First-principles data

[DFT-r2SCAN] Ti2Sn (P6_3/mmc, hexagonal), calcium incorporated on the tin sublattice (Ca_Sn), substituted fraction x = 1/12: lattice constant a = 4.750 Å, lattice constant c = 5.659 Å, mean distance from the doped site to its 11 nearest neighbours = 3.040 Å, change in volume per atom = 1.573 %
[DFT-r2SCAN] PdAu6Sn (P-6m2): lattice constant a = 5.821 Å, lattice constant c = 4.845 Å